Crystal; Space group; Case; Method; Result
Pt3Ni; #221; in the TaPt3 lattice; r2SCAN+rVV10; "density of states within about 0.2 eV of the Fermi energy 1.384 states/eV per atom; Fermi-surface average of vF 3.018 10⁵ m/s; maximum local spin moment 1.104 μ_B"
AlZnCuPd; #216; -; GGA-PBEsol; "density of states within about 0.2 eV of the Fermi energy 0.273 states/eV per atom; Fermi-surface average of vF 11.65 10⁵ m/s; VRH shear modulus G 38.03 GPa; VRH Young's modulus 105.3 GPa; elastic tensor component C11 164.3 GPa; elastic tensor component C12 146.2 GPa"
ordered Sn0.5Ge0.4Si0.1; #44; under 4 GPa; GGA-PBEsol; density of states within about 0.2 eV of the Fermi energy 0.079 states/eV per atom
Zn4TiTa; #47; -; HSE03; density of states within about 0.2 eV of the Fermi energy 0.399 states/eV per atom
TiPt5P; P4/mmm; +2.25% shear strain between [110] and [001]; GGA-PBEsol; "density of states within about 0.2 eV of the Fermi energy 0.602 states/eV per atom; elastic strain energy 1.554 meV per atom; shearing stress (τ) 1.483 GPa"
AuAg; #51; -; N12; "density of states within about 0.2 eV of the Fermi energy 0.248 states/eV per atom; Fermi-surface average of vF 12.24 10⁵ m/s"
Al4N3P; P3m1; on the lattice of Ga4N3P; r2SCAN+SOC; density of states within about 0.2 eV of the Fermi energy 0.040 states/eV per atom
CrB-type PtHf; -; -; HSE; "density of states within about 0.2 eV of the Fermi energy 0.391 states/eV per atom; Fermi-surface average of vF 4.881 10⁵ m/s"
SnAuCu; #139; uniaxially strained by +3% along [110]; optB88-vdW; "density of states within about 0.2 eV of the Fermi energy 0.329 states/eV per atom; elastic strain energy 3.015 meV per atom; uniaxial stress (tension positive) 1.490 GPa"
CuPtMg2; #225; -; HSE12s; "density of states within about 0.2 eV of the Fermi energy 0.271 states/eV per atom; Fermi-surface average of vF 11.97 10⁵ m/s"
Cu2Ni3Ba; #191; -; GGA-PBEsol; "density of states within about 0.2 eV of the Fermi energy 0.866 states/eV per atom; VRH shear modulus G 49.45 GPa; VRH Young's modulus 129.4 GPa; elastic tensor component C11 161.2 GPa; elastic tensor component C12 81.70 GPa; elastic tensor component C13 79.73 GPa"
Zr2N; #141; (001)-plane biaxial strain: +4.5%, cell clamped out of plane; GGA-PBEsol; "density of states within about 0.2 eV of the Fermi energy 0.501 states/eV per atom; elastic strain energy 79.33 meV per atom; mean in-plane stress σ∥ (positive = tensile) 15.58 GPa"
RuTi3; #225; -; rVV10; "density of states within about 0.2 eV of the Fermi energy 1.586 states/eV per atom; Fermi-surface average of vF 2.833 10⁵ m/s; spin polarisation of the electronic states near the Fermi level -10.28 %; maximum local spin moment 0.808 μ_B"
FeCrTa2; #225; (001)-plane biaxial strain: +3%, cell clamped out of plane; r²SCAN; "density of states within about 0.2 eV of the Fermi energy 0.284 states/eV per atom; Fermi-surface average of vF 3.722 10⁵ m/s; elastic strain energy 45.28 meV per atom; mean in-plane stress σ∥ (positive = tensile) 15.77 GPa"
AlW; #194; in the TaAl lattice; optB88-vdW; "density of states within about 0.2 eV of the Fermi energy 0.664 states/eV per atom; Fermi-surface average of vF 5.660 10⁵ m/s"
Ni2RuW; #119; -; TASK; "density of states within about 0.2 eV of the Fermi energy 0.744 states/eV per atom; Fermi-surface average of vF 3.207 10⁵ m/s"